Calculated properties

Task: estimate the Meep, on r²SCAN result for Ta3NbN4 in P-6m2.
Answer: wire-grid extinction ratio at 365 nm 42.5 dB and wire-grid transmittance at 365 nm 60 %

Q: What does Meep, on r²SCAN with the gap of HSE06 give for Ba9Pb16Zr6Ti2O25Se2S14 in Fmm2 (gap: HSE06, wavelength: 365, period: 100, width: 30, height: 150)?
A: The wire-grid extinction ratio at 365 nm is 43.7 dB and the wire-grid transmittance at 365 nm is 61 %.

Q: What does Meep, on r²SCAN with the gap of HSE06 give for Sc3PtAu2Si2Sb in Imm2 (gap: HSE06, wavelength: 365, period: 100, width: 30, height: 170)?
A: The wire-grid extinction ratio at 365 nm is 45.6 dB and the wire-grid transmittance at 365 nm is 60 %.

Task: estimate the Meep, on r²SCAN result for Sc3Ru4Sn in P4/mmm.
Answer: wire-grid extinction ratio at 365 nm 43.6 dB and wire-grid transmittance at 365 nm 62 %